Formula  Space group  Case  measured  Functional  Remark  Result
hafnium ruthenium silicide Hf4Ru7Si6  #229  Va_Hf^× defect, 34-site supercell  -  optB86b-vdW  -  density of states N(E) averaged over approximately E_F ± 0.4 eV 0.716 states/eV per atom
Hf4TaN4  I4/m  (001) surface, 6.8 Å film  -  WC  doubtful: it includes the strain energy of another functional's geometry  E_surf 2.01 J m-2
C3O8Si  #5  -  -  PBEsol  doubtful  hole effective mass m_h* harmonically averaged over directions 2.766 m₀
NO2SrTa  #99  -  NO2SrTa (I4/mcm): band gap = 2.1 eV  PBEsol  -  computed maximum bandgap in the neighbourhood of the Fermi energy 0.967 eV; computed energy separation between the highest filled and lowest empty states 0.967 eV
Mg3La3PdAu2 intermetallic  #189  -  -  r2SCAN  -  mean atomic volume 25.0 Å³ per atom
Sr3MgCd3La intermetallic  #139  -  -  vdW-DF-cx  -  density of states N(E) averaged over approximately E_F ± 0.4 eV 0.801 states/eV per atom
RhCo2Al4 intermetallic  #166  (10-11) face, 10.4 Å thin film  -  vdW-DF  -  density of states N(E) averaged over approximately E_F ± 0.2 eV 0.558 states/eV per atom; degree of spin polarisation around E_F -6.30 %; maximum local spin moment 0.984 μ_B
ordered Mg0.3Zn0.1Cd0.6S0.2Te0.8  #1  -  -  r2SCAN  -  conduction-band effective mass 0.14 m₀
In3Ga9Al12Ge2As22  P1  close pair  -  r2SCAN+D3(BJ)-ATM  doubtful: the reference from which the result counts may be unsound  pair interaction energy (negative = attractive) -0.422 eV
calcium iridium germanide Ca3Ir2Ge4  #12  -  -  PBEsol  -  minimum optical phonon frequency ω_min at the Γ point (imaginary modes negative) 72.05 1/cm
tantalum titanium oxide TaTi2O6  #136  (001) face, 4.5 Å thin film  -  r2SCAN  -  CBM depth below vacuum 3.18 eV
calcium gallium iodide CaGaI3  #12  (110) face, 6.5 Å thin film  -  HSE06  -  computed energy gap 3.90 eV
Al4As5GaInSb  #8  -  -  r2SCAN  -  E_form -0.47 eV/atom
ordered In0.8Ga0.2P0.6Sb0.4  #22  Se_Sb defect, 1 in every 6 substituted  -  optB88-vdW  -  computed energy separation between the highest filled and lowest empty states 0.000 eV
Ti3SnC  P4/mbm  -  -  PET-MAD-S 1.6 (machine-learned potential)  doubtful  elastic constant C44 48.45 GPa; Hill-averaged Poisson ratio 0.326; longitudinal wave speed c_L in a polycrystal 5.971 km/s; v_t (polycrystal) 3.031 km/s; Θ_D (elastic) 409.4 K
Ir2CoAl intermetallic  -  thin film exposing the (11-20) face, ca. 8 Å thick, outermost aluminum exchanged for copper  -  HSE06  doubtful  work function φ 4.64 eV
SrScHfPt2 intermetallic  -  thin film exposing the (100) face, ca. 9 Å thick, outermost platinum exchanged for nickel  -  r2SCAN  -  density of states N(E) averaged over approximately E_F ± 0.2 eV 0.900 states/eV per atom; degree of spin polarisation around E_F 4.08 %; maximum local spin moment 0.286 μ_B
MgPb2SSe2  #156  -  -  PBEsol  doubtful: the gap is so narrow that the bands may be inverted  hole effective mass m_h* harmonically averaged over directions 0.197 m₀
Mg4Pd2Ag3 intermetallic  #164  -  -  r2SCAN+D3(BJ)-ATM  -  E_form -0.38 eV/atom
SrRuFeO6  P312  -  -  PBEsol+SOC  -  maximum local spin moment 1.929 μ_B; largest absolute orbital contribution to an atom's magnetic moment 0.046 μ_B
MoOICl3  P1  -  -  LDA  -  mean atomic volume 21.7 Å³ per atom
ordered Sr2Ir2GaSi0.5Ge0.5  #107  -  -  PBEsol  -  E_form -0.60 eV/atom
palladium bismuth selenide Pd4BiSe  #12  Mn_Pd defect (next to 1 Bi, 7 Pd and 3 Se), 1 in every 16 substituted  -  r2SCAN  -  density of states N(E) averaged over approximately E_F ± 0.4 eV 0.480 states/eV per atom; degree of spin polarisation around E_F -1.67 %; net spin magnetisation per cell 4.089 μ_B; maximum local spin moment 4.221 μ_B
yttrium cobalt telluride Y3CoTe  #11  (010) face, 3.9 Å thin film  -  HISS+SOC  -  work function φ 2.63 eV
barium bismuth oxide Ba5Bi2O2  #123  Sn_Bi defect (12-fold site), 1 in every 8 substituted  -  TM  doubtful  net spin magnetisation per cell 0.012 μ_B; maximum local spin moment 0.000 μ_B
nickel telluride NiTe5  #10  -  -  SevenNet-l3i5 (machine-learned potential)  doubtful: it relaxed to a cell whose proportions differ from the given one's by over 8%  mean atomic volume 30.6 Å³ per atom
Si5C3  P3m1  neutral C-on-Si antisite (site 5 of 5), 32-atom cell, Si-rich  -  rMS-RPBEl  doubtful: it includes the strain energy of another functional's geometry  formation enthalpy 3.26 eV
Sr3Au2Sn intermetallic  #123  -  -  PBEsol  -  E_form -0.68 eV/atom
CoPt2 intermetallic  #141  (001) face, 5.7 Å thin film  -  MACE-MPA-0 (machine-learned potential)  -  E_surf 2.29 J m-2
Au4Cu3 intermetallic  #139  -  -  EAM (force field)  doubtful: it relaxed to a cell whose proportions differ from the given one's by over 8%  mean atomic volume 14.4 Å³ per atom
S4Se4Sn3W  #8  Va_Se^× defect (site 3 of 3), 24-site supercell  -  WC  -  density of states N(E) averaged over approximately E_F ± 0.4 eV 0.386 states/eV per atom
Sn3Cd2S5  C2/m  -  -  r2SCAN  -  density 5.357 g/cm^3; average nearest-neighbor distance 2.734 angstrom; a 12.57 angstrom; cell length b 5.733 angstrom; lattice parameter c 8.927 angstrom; conventional unit-cell parameter β 134.4 deg